formula	space group	system	theory	result
BaCuBr3	P21/c	(10-2) surface	r2SCAN+rVV10	surface energy γ 0.31 J/m^2
InAsSe	Pnma	-	r2SCAN+rVV10	interlayer slip barrier per unit area 6.80 meV/Å²; barrier height for layer gliding (at the higher-barrier gap where there are two) 6.80 meV/Å²
Hg8Cd3TaTe8S4	Cm	-	r2SCAN+rVV10	rigidity modulus 10 GPa; Young's modulus 28 GPa
Cu2 S1 Se2 Si1	Cmc21	-	HSE06	theoretical min. direct gap 2.14 eV
B8 Ge1 Rh18 Zn10	P4/mbm	H_i center	r2SCAN	binding energy of a single interstitial H atom -0.34 eV; relaxation volume Ω_rel of an interstitial hydrogen atom 2.6 Å^3; H-induced change in net cell magnetic moment (one atom added) 0.00 Bohr magnetons
Bi13O20	I23	-	r2SCAN+rVV10	density ρ 9.40 g/cm3; energy relative to the most stable decomposition products 25 meV atom⁻¹; cohesion energy 4.04 eV per atom
alpha-PbSnF4	-	-	rev-vdW-DF2	cell volume per atom 16.4 Å³ per atom
Au2 In3 Li3	R3m	(01-15)-oriented surface	BEEF-vdW, on RPBE's structures	COOH adsorption energy (BEEF-vdW) -1.15 eV